Computed values

VWRu [P4/nmm] was studied in r²SCAN, where its formation energy equals -0.12 eV/atom.
Within r²SCAN, RbK3Na2As2 [P3m1] is found to have a formation energy of -0.50 eV/atom.
Within SevenNet-l3i5 (machine-learned potential), hexagonal ordered Ta0.25Nb0.75Zn3 [P-6m2] is found to have a formation energy of 0.00 eV/atom.
trigonal Mo3VSe4Te4 [P3m1] was studied in mBEEF (remark: doubtful: it includes the strain energy of another functional's geometry), where its formation energy equals -0.45 eV/atom.
monoclinic ordered Cd0.4Zn0.6Te0.1S0.3Se0.6 [Pm] was studied in N12, where its formation energy equals -0.57 eV/atom.
SrCaAuZn [Amm2] was studied in PET-OMAD-S (machine-learned potential), where its formation energy equals -0.48 eV/atom.
monoclinic Y-Ni-Al-Tl compound Y2Ni6AlTl3 [C2/m] was studied in GGA-PBEsol, where its formation energy equals -0.19 eV/atom.
orthorhombic lithium manganese oxide (Li3MnO4) [Pmn21] was studied in GGA-PBEsol, where its formation energy equals -1.94 eV/atom.
tetragonal Ti-Fe-Rh compound Ti4FeRh [P4/mmm] was studied in vdW-DF2 (remark: doubtful: it includes the strain energy of another functional's geometry), where its formation energy equals -0.41 eV/atom.
orthorhombic ordered Zn0.5Cd0.5Ac2O4 [Cmmm] was studied in HSE, where its formation energy equals -2.72 eV/atom.
Within r²SCAN, orthorhombic Fe-Ru-Co-Ni compound FeRuCo6Ni6 [Amm2] is found to have a formation energy of 0.01 eV/atom.
Within MS0, tetragonal Ti-Nb-Zn compound Ti2NbZn3 [P4/mmm] (remark: doubtful: it includes the strain energy of another functional's geometry) is found to have a formation energy of -0.20 eV/atom.
Within MACE-MPA-0+D3(BJ) (machine-learned potential), Ca4Bi4O8I3Br [Cm] is found to have a formation energy of -2.15 eV/atom.
tetragonal Ba-Ag-In compound BaAg3In [I4mm] was studied in r²SCAN, where its formation energy equals -0.25 eV/atom.
Within PET-OMat-S (machine-learned potential), V2NAs [P63/mmc] is found to have a formation energy of -0.79 eV/atom.
monoclinic ordered Mg0.5Cd0.25Hg0.25Se0.25Te0.75 [Pm] was studied in HSE, where its formation energy equals -0.77 eV/atom.